* LaAl3Te6 (P4/ncc), (100) surface: r²SCAN+rVV10 surface energy γ 0.3 J m-2
* Cs2W2O7 (P21/c), (010) surface: r2SCAN surface energy γ 0.2 J m-2
* PbSb2O6-type SrSb2O6, (0001)-oriented surface: r2SCAN (remark: may be polar) surface energy γ 2.2 J m-2
* WRe2Pt2C2 (P63/mmc), (0001) surface: r2SCAN surface energy γ 1.8 J m-2
* Cs2AgCrTe4 (No. 70), (001)-oriented surface: r²SCAN+rVV10 surface energy γ 0.2 J m-2
* Mn7O8 (No. 225), (311)-oriented surface: r²SCAN+U (remark: may be polar) surface energy γ 1.3 J m-2
* Pa3Co20B6 (No. 225), (100)-oriented surface: r2SCAN surface energy γ 2.3 J m-2
* NiAs-type PtBi, (20-21)-oriented surface: r²SCAN+rVV10 surface energy γ 1.0 J m-2
* K3SbO (No. 8), (20-1)-oriented surface: r²SCAN+rVV10 (remark: may be polar) surface energy γ 0.3 J m-2
* YSi3 (No. 187), (0001)-oriented surface: r²SCAN+rVV10 surface energy γ 0.8 J m-2
* Rh2O3 (Pbcn), (100) surface: r2SCAN surface energy γ 1.6 J m-2
* LuScSb2 (No. 164), (10-10)-oriented surface: r²SCAN+rVV10 surface energy γ 1.1 J m-2
* Fe8Ga (No. 148), (3-2-12)-oriented surface: r2SCAN surface energy γ 2.5 J m-2
* W2Co3Ge (No. 194), (10-11)-oriented surface, no spin: PBEsol surface energy γ 3.0 J m-2
* AlB2 (No. 191), (0001)-oriented surface: PBEsol surface energy γ 1.3 J m-2
* jeppeite (K2Ti6O13) (No. 12), (100)-oriented surface: r2SCAN surface energy γ 0.7 J m-2